Simulation summary

With MS2, we obtain for the (001) rock-salt AlAs surface (space group Fm3̄m) (7.9 Å slab) a density of states within about 0.2 eV of the Fermi level of 0.511 states/eV per atom.
Calculations on the (001) ZnBi₂O₆ surface (space group P4₂/mnm) (9.9 Å slab) with DFT-PBE yield a theoretical band gap of 0.00 eV. Measurements on ZnBi2O6 (P42/mnm) find a band gap of 1.8 eV (approximate, n-type conductor).
With SevenNet-0 (machine-learned potential), we obtain for S substituting for Sb (site 2 of 5) in InAl4Sb5 (space group Cm) (1 in 15) a substitution energy of -0.74 eV.
Calculations on TiMo₂ReS₈ (space group Pmm2) with PBE+D3(BJ) yield a theoretical band gap of 0.00 eV.
With hybrid DFT (HSE06), we obtain for the (112̄0) CuPt-type In₀.₅Ga₀.₅As surface (8.3 Å slab) an ionization potential of 5.33 eV.
With rigid-ion Morse (force field), we obtain for the (001) anatase-type ZrO₂ surface (8.1 Å slab) a surface energy of 1.69 J/m². As measured, ZrO2 (monoclinic, P21/c) has a mean surface energy of 1.9 J/m² (surface enthalpy, derived from experimental data).
With DFT-PBEsol, we obtain for CuIr₃ (space group Pm3̄m) an energy of mixing from Ir and Cu in the Fm-3m structure of 232.7 meV/atom, a Poisson's ratio (Hill average) of 0.325, a longitudinal speed of sound in a polycrystal of 5.012 km/s, a transverse speed of sound in a polycrystal of 2.552 km/s and an elastic Debye temperature of 356.7 K.
With HSE06@PBE, we obtain for the (100) surface of theta-Al2O3 (space group C2/m) (22.9 Å film) a theoretical band gap of 6.15 eV. In the lab, bulk Al2O3 (θ, C2/m) shows a band gap of 7.4 eV.